First-principles data

cubic RuTi (Pm3̄m, #221), sodium diffusing by the vacancy mechanism, Ru-site substitutional–vacancy pair, vacancy also on the Ru site by r²SCAN => Bader charge of Na (in the lowest state) 0.68 e, magnetic moment of Na (in the lowest state) 0 μB, relaxation volume (in the lowest state) 1.4 Å³, shortest Na-Ti distance (in the lowest state) 2.68 Å, shortest Na-Ru distance (in the lowest state) 3.06 Å
Na on Ti's site in amorphous Ti47N33O20, mean over sites by r²SCAN (remark: a learned potential made the glass) => Bader charge of Na 0.82 e, Bader volume of Na 6.5 Å³, magnetic moment of Na 0 μB, distance from Na to its nearest atom 2.17 Å